DFT results

Task: estimate the DFT (PBEsol) result for a neutral Mo-on-Ru antisite (8-fold site) in Mo2Ru4CuAl (R-3m) (32-atom cell, from the pure elements).
Answer: defect formation energy 0.70 eV

Q: What does TPSS give for a neutral missing aluminum atom (VAl) (site 2 of 2) in Al₂Mg₂CaN₄ (No. 8) (27-atom cell, chemical potentials of the pure elements) (remark: doubtful: it includes the strain energy of another functional's geometry)?
A: The defect formation energy is 8.26 eV.

Task: estimate the DFT (PBEsol) result for a neutral P interstitial in Ga3AlP3Sb (Pmm2) (32-atom cell, from the pure elements).
Answer: defect formation energy 2.71 eV

Q: What does DFT (PBEsol) give for neutral antisite selenium on the bismuth sublattice (SeBi) in BiBaSe₃ (No. 2) (30-atom cell, chemical potentials of the pure elements) (remark: doubtful: the cell isn't fully relaxed)?
A: The defect formation energy is 1.63 eV.

Task: estimate the r2SCAN+rVV10 result for a neutral missing germanium atom (Va_Ge) in ordered TiVGe₀.₅Si₀.₅ (No. 99) (24-atom cell, chemical potentials of the pure elements) (remark: doubtful: it includes the strain energy of another functional's geometry).
Answer: defect formation energy 4.22 eV

Task: estimate the HSE06 hybrid DFT result for a neutral missing scandium atom (VSc) (next to 3 C) in Sc₈C₃Se₄O (No. 166) (32-atom cell, chemical potentials of the pure elements) (remark: doubtful: it includes the strain energy of another functional's geometry).
Answer: defect formation energy 4.78 eV

Q: What does DFT (PBEsol) give for a neutral missing nitrogen atom (VN) (site 2 of 8) in Nb₅Ta₂HfN₈ (No. 1) (32-atom cell, chemical potentials of the pure elements) (remark: doubtful: it relaxed to a cell whose proportions differ from the given one's by over 8%)?
A: The defect formation energy is 3.00 eV.

Task: estimate the DFT (PBEsol) result for a neutral missing germanium atom (VGe) (4-fold site) in AlZn₄Ca₂Ge₃ (No. 115) (40-atom cell, chemical potentials of the pure elements).
Answer: defect formation energy 1.29 eV

Q: What does r2SCAN+rVV10 give for a neutral missing iodine atom (VI) in PbCa₂I₆ (No. 162) (27-atom cell, chemical potentials of the pure elements)?
A: The defect formation energy is 3.45 eV.

Q: What does GAM give for a neutral missing bismuth atom (VBi) (5-fold site) in Ba₂GeBi₅ (No. 107) (32-atom cell, chemical potentials of the pure elements) (remark: doubtful: it includes the strain energy of another functional's geometry)?
A: The defect formation energy is 0.88 eV.

Q: What does SevenNet-l3i5 (machine-learned potential) give for a neutral Ag vacancy (next to 8 Ag and 4 Cu) in Ag4Cu (I4/mmm) (25-atom cell, Cu-rich)?
A: The defect formation energy is 1.04 eV.

Q: What does DFT (PBEsol) give for a neutral missing lithium atom (VLi) in CdLi₂Ge (No. 225) (32-atom cell, chemical potentials of the pure elements) (remark: doubtful)?
A: The defect formation energy is 0.97 eV.

Q: What does SevenNet-0 (machine-learned potential) give for neutral antisite hafnium on the cobalt sublattice (HfCo) in HfCo₂CSi (No. 63) (30-atom cell, chemical potentials of the pure elements)?
A: The defect formation energy is 1.62 eV.

Task: estimate the PET-MAD-S 1.6 (machine-learned potential) result for neutral carbon in an interstitial position (Cᵢ) in CrMoW₂N₄ (No. 187) (32-atom cell, chemical potentials of the pure elements).
Answer: defect formation energy 2.91 eV

Task: estimate the r2SCAN meta-GGA result for a neutral Mg-on-Y antisite in SrMg9Y2 (R-3m) (48-atom cell, from the pure elements).
Answer: defect formation energy 0.48 eV

Q: What does HSE06 hybrid DFT give for a neutral missing nitrogen atom (VN) (site 4 of 8) in ordered In₀.₃₇₅Ga₀.₁₂₅Al₀.₅N (No. 156) (48-atom cell, chemical potentials of the pure elements) (remark: doubtful: it includes the strain energy of another functional's geometry)?
A: The defect formation energy is 0.96 eV.